IrGe in Pnma, (100) surface, 13.9 Å film / SOGGA / density of states within about 0.2 eV of the Fermi level: 0.555 states/eV per atom